First-principles data

vdW-DF2 predicts that H₂ adsorbed on the clean NiSi(010) surface, indexed in the Pnma setting with b shortest (molecularly adsorbed at 0.89 per nm²) (remark: not checked against measurements; the thin slab distorts; the surface is metastable, as it has a lower form) has an E_ad (negative values indicate attraction to the surface) of -0.05 eV. LAK predicts that interstitial O in a stack of monoclinic HfO2(010) between W(110) electrodes with 5.6 more O per nm² (in the electrode, 3.5 Å from interface 1, 9.4×10¹³ cm⁻²) (remark: one site in one model) has a Bader partial charge of O of -1.36 e. r2SCAN-D4//ωB97X-D3(BJ) gives the GeF₄⁻ + H₂O⁺ ion-pair channel of gas-phase GeF₄(OH₂) under electron impact (remark: not checked against measurements) a thermodynamic threshold (T = 0 K) of 11.14 eV. r2SCAN + spin-orbit coupling + Boltzmann transport with a constant relaxation time predicts that LaPdHg (P-62m) (r2SCAN structure) (remark: the same calculation in r2SCAN missed its lab check on Hall coefficients for a constant mean free path) has a low-field Hall coefficient R_0 for H ∥ a at T = 295 K of -2.64 ×10⁻¹⁰ m³/C, an ordinary weak-field Hall coefficient at 295 K with the field along the c axis (negative for electron-like carriers) of 3.87 ×10⁻¹⁰ m³/C and a directional mean of the ordinary Hall coefficient for ω_cτ ≪ 1 at 295 K (R_H < 0 for electrons) of -0.469 ×10⁻¹⁰ m³/C.